DFT results

Formula	Space group	System	Functional	Result
Pt2ThSe4	Cmmm	-	r2SCAN+rVV10, with independent particles	film's extinction coefficient k at 248 nm 1.78; film's refractive index n at 248 nm 2.35
Zn3Si2As6H4	I-42d	-	r2SCANh, of the electrons alone, at long wavelengths	refractive index 2.815; birefringence 0.052
BiAuTe	C2/c	-	DFT-HSE06	theoretical band gap 0.17 eV
ZnWMoN4	R3m	-	DFT-r2SCAN	bulk modulus 307 GPa
CuNiVO4	Cmcm	-	DFT-r2SCAN	theoretical least direct gap 1.39 eV
Zn2GaPN4	I-42m	-	DFT-HSE06	volume 10.6 Å³/atom
HgAs2	P43212	temperature: 600, bands: hse06, carriers: electrons, doping: 19	perturbation theory (r2SCAN)	electronic permittivity, as AMSET was given it 14.4
Ge4O3Se5	P2	-	DFT-HSE06	theoretical band gap 2.44 eV
Ag2HgZn2	I4mm	-	r2SCAN+rVV10	net magnetic moment 0.00 μB/atom
ClO3F	R3m	(01-12) facet	r2SCAN+rVV10	surface energy 0.08 J/m2
Zn5Ga12O2N14	Imm2	temperature: 300, grain: 100	Boltzmann equation in r2SCAN	mean lattice thermal conductivity at 300 K by the Boltzmann equation in r2SCAN 35.34 W/(m K); lattice thermal conductivity in its worst direction at 300 K by the Boltzmann equation in r2SCAN 8.22 W/(m K); ratio of the best direction's lattice thermal conductivity to the worst's at 300 K by the Boltzmann equation in r2SCAN 6.06; mean width of the phonons, as a share of their frequency, at 300 K by the Boltzmann equation in r2SCAN 0.41 %; share of the lattice thermal conductivity that is tunnelling between modes at 300 K by the Boltzmann equation in r2SCAN 0.78 %; mean lattice thermal conductivity in grains of 100 nm at 300 K by the Boltzmann equation in r2SCAN 12.50 W/(m K)
NbSiSb	P4/nmm	-	DFT-r2SCAN	bulk modulus 142 GPa